{"formula": "Cu2AgZn3 intermetallic", "sg": "P4/mmm", "xc": "r²SCAN", "bulk modulus [GPa]": 124}